DFT results

* MgYAl [P63/mmc]: HSE06 calculated band gap 0.00 eV
* Au2Cu3Al2, slab cut parallel to the (001) plane, thickness t ≈ 13 Å (ordered-cell indices), Ga substitution at the outermost Al sites: HISS work function 4.38 eV
* GaAlSe3 [R3c], neutral Ga vacancy, 30-atom cell, from the pure elements: WC (remark: doubtful: it includes the strain energy of another functional's geometry) formation energy 3.20 eV
* tetragonal CaMgIn [#129], (100) facet, 13.4 Å thick: WC (remark: doubtful) density of states within about 0.2 eV of the Fermi level 0.514 states/eV per atom